Simulation summary

With ωB97M(2)//PBE0-D3(BJ), we obtain for the gas-phase reaction SnMe3(acac) → SnMe2(acac) + Me (acac: acetylacetonato) a BDE at 298 K of 285.7 kJ mol⁻¹.
Calculations on the gas-phase reaction CrO2F2 → CrO2F + F with r2SCAN-D4//PBE0-D3(BJ) yield a BDE at 298 K of 464.1 kJ mol⁻¹.
With ωB97M(2)//PBE0-D3(BJ), we obtain for the gas-phase reaction AsCl2(NiPr2) → AsCl2 + NiPr2 (remark: not checked against measurements) a BDE at 298 K of 256.4 kJ mol⁻¹.
Calculations on the gas-phase reaction ZnFCl → ZnCl + F with ωB97M-V//PBE0-D3(BJ) yield a BDE at 298 K of 502.6 kJ mol⁻¹, a reaction free energy at 298 K and 1 bar of 463 kJ mol⁻¹, a reaction free energy at 500 K and 1 bar of 435 kJ mol⁻¹ and a reaction free energy at 700 K and 1 bar of 408 kJ mol⁻¹.
With ωB97M(2)//PBE0-D3(BJ), we obtain for the gas-phase reaction MoF3(OH)2 → MoF3(OH) + OH (remark: not checked against measurements) a BDE at 298 K of 348.1 kJ mol⁻¹.
With CCSD(T)//PBE0-D3(BJ), we obtain for the gas-phase reaction TiF4(C2H4) → TiF4 + C2H4 (remark: not checked against measurements; a ligand is only loosely held) a BDE at 298 K of 15.0 kJ mol⁻¹.
With PBE0-D3(BJ), we obtain for the gas-phase reaction AlEt3(NH2Me) → AlEt3 + MeNH2 (remark: this method missed its lab check) a BDE at 298 K of 113.9 kJ mol⁻¹ and an entropy of reaction at 298 K and 1 bar of 168 J/(mol K).
Calculations on the gas-phase reaction InMe3(NH2Me) → InMe3 + MeNH2 with ωB97M-V//PBE0-D3(BJ) (remark: this method missed its lab check) yield a BDE at 298 K of 71.7 kJ mol⁻¹, a reaction free energy at 298 K and 1 bar of 27 kJ mol⁻¹, a reaction free energy at 500 K and 1 bar of -5 kJ mol⁻¹ and a reaction free energy at 700 K and 1 bar of -36 kJ mol⁻¹.
Calculations on the gas-phase reaction Ti(NMe2)2(OH)2 → Ti(NMe2)(OH)2 + NMe2 with ωB97M(2)//PBE0-D3(BJ) (remark: not checked against measurements) yield a BDE at 298 K of 306.7 kJ mol⁻¹.
With ωB97M-V//PBE0-D3(BJ), we obtain for the gas-phase reaction GaCl2(OH) → GaCl(OH) + Cl (remark: not checked against measurements) a BDE at 298 K of 407.2 kJ mol⁻¹, a reaction free energy at 298 K and 1 bar of 367 kJ mol⁻¹, a reaction free energy at 500 K and 1 bar of 340 kJ mol⁻¹ and a reaction free energy at 700 K and 1 bar of 313 kJ mol⁻¹.
With PBE0-D3(BJ), we obtain for the gas-phase reaction Hf(NiPr2)(OMe)3 → Hf(OMe)3 + NiPr2 (remark: not checked against measurements) a BDE at 298 K of 357.7 kJ mol⁻¹ and an entropy of reaction at 298 K and 1 bar of 228 J/(mol K).
Calculations on the gas-phase reaction Se(nPr)2 → Se(nPr) + nPr with ωB97M(2)//PBE0-D3(BJ) yield a BDE at 298 K of 275.0 kJ mol⁻¹.
With PBE0-D3(BJ), we obtain for the gas-phase reaction Ge(tBu)4 → Ge(tBu)3 + tBu a BDE at 298 K of 240.1 kJ mol⁻¹ and an entropy of reaction at 298 K and 1 bar of 251 J/(mol K).
With ωB97M-V//PBE0-D3(BJ), we obtain for the gas-phase reaction TiCl2(NH2)2 → TiCl2(NH2) + NH2 (remark: not checked against measurements) a BDE at 298 K of 320.4 kJ mol⁻¹, a reaction free energy at 298 K and 1 bar of 273 kJ mol⁻¹, a reaction free energy at 500 K and 1 bar of 241 kJ mol⁻¹ and a reaction free energy at 700 K and 1 bar of 211 kJ mol⁻¹.
With r2SCAN-D4//PBE0-D3(BJ), we obtain for the gas-phase reaction Li(dmp) → Li + dmp (dmp: 3-dimethylaminopropyl) (remark: not checked against measurements) a BDE at 298 K of 213.2 kJ mol⁻¹.
Calculations on the gas-phase reaction WF6(OH2) → WF6 + H2O with ωB97M-V//PBE0-D3(BJ) (remark: this method missed its lab check; a ligand is only loosely held) yield a BDE at 298 K of 3.3 kJ mol⁻¹, a reaction free energy at 298 K and 1 bar of -15 kJ mol⁻¹, a reaction free energy at 500 K and 1 bar of -31 kJ mol⁻¹ and a reaction free energy at 700 K and 1 bar of -47 kJ mol⁻¹.